amorphous-phase InGaZnO4, Zn atom (bonded to 5 O; 2.54 Å from the defect) at an O vacancy holding two H (charge 0; as two H on metals; the missing O was bonded to 3 In and 1 Ga; nearest metals Ga at 1.7 Å, In at 2.1 Å, In at 2.3 Å, In at 2.6 Å and Zn at 3.4 Å) | DFT (r2SCAN) (remark: such values missed their lab check; a learned potential made the glass) | zinc-67 quadrupolar coupling C_Q 5.2 MHz | EFG asymmetry parameter η 0.71